* CaRu2SiP in I4mm, same cell size and shape as SrRu2SiP: DFT-PBEsol N(E) within ~0.2 eV of EF 0.507 states/eV per atom, free-carrier plasma energy averaged over all directions 4.057 eV, in-plane Drude plasma frequency 3.868 eV, ωp ∥ c 4.410 eV, (ρλ)_avg over directions 14.70 10⁻¹⁶ Ω m², ρλ figure of merit for basal-plane transport 16.05 10⁻¹⁶ Ω m²
* ScTiRh in P-62m: PET-OMAD-S (machine-learned potential) E_f -0.61 eV/atom